Mg3Ag5In (space group P63/mcm, hexagonal); r2SCAN; reflectance (λ = 450 nm): 75 %; reflectance (λ = 550 nm): 75 %; reflectance (λ = 633 nm): 75 %; reflectance (λ = 650 nm): 76 %
SrPd2Ag10 (space group Fmmm, orthorhombic); r2SCAN; reflectance (λ = 450 nm): 54 %; reflectance (λ = 550 nm): 66 %; reflectance (λ = 633 nm): 74 %; reflectance (λ = 650 nm): 75 %
LaPO (space group Cmcm, orthorhombic); r2SCAN; reflectance (λ = 450 nm): 27 %; reflectance (λ = 550 nm): 15 %; reflectance (λ = 633 nm): 38 %; reflectance (λ = 650 nm): 39 %
Y2Au3Sn (space group Pmm2, orthorhombic); r2SCAN; reflectance (λ = 450 nm): 44 %; reflectance (λ = 550 nm): 50 %; reflectance (λ = 633 nm): 53 %; reflectance (λ = 650 nm): 52 %
Sc4Pt3 (space group R-3); r2SCAN; reflectance (λ = 450 nm): 37 %; reflectance (λ = 550 nm): 45 %; reflectance (λ = 633 nm): 57 %; reflectance (λ = 650 nm): 58 %
YScCu10 (space group Pmmm); r2SCAN; reflectance (λ = 450 nm): 51 %; reflectance (λ = 550 nm): 58 %; reflectance (λ = 633 nm): 62 %; reflectance (λ = 650 nm): 63 %
Pt2Zn2Ga (space group P-3m1, trigonal); r2SCAN; reflectance (λ = 450 nm): 53 %; reflectance (λ = 550 nm): 46 %; reflectance (λ = 633 nm): 61 %; reflectance (λ = 650 nm): 67 %
NiPd3Sn2 (space group Ibam, orthorhombic); r2SCAN; reflectance (λ = 450 nm): 50 %; reflectance (λ = 550 nm): 59 %; reflectance (λ = 633 nm): 61 %; reflectance (λ = 650 nm): 61 %
Zr3NiPt2ZnAl2 (space group Amm2, orthorhombic); r2SCAN; reflectance (λ = 450 nm): 52 %; reflectance (λ = 550 nm): 57 %; reflectance (λ = 633 nm): 59 %; reflectance (λ = 650 nm): 59 %
Rh5Ir6Cu (space group Immm); r2SCAN; reflectance (λ = 450 nm): 76 %; reflectance (λ = 550 nm): 78 %; reflectance (λ = 633 nm): 79 %; reflectance (λ = 650 nm): 80 %
Ba2PdAuAl6 (space group R-3m); r2SCAN; reflectance (λ = 450 nm): 55 %; reflectance (λ = 550 nm): 55 %; reflectance (λ = 633 nm): 56 %; reflectance (λ = 650 nm): 55 %
HoMg (space group Pm-3m); r2SCAN; reflectance (λ = 450 nm): 55 %; reflectance (λ = 550 nm): 55 %; reflectance (λ = 633 nm): 55 %; reflectance (λ = 650 nm): 55 %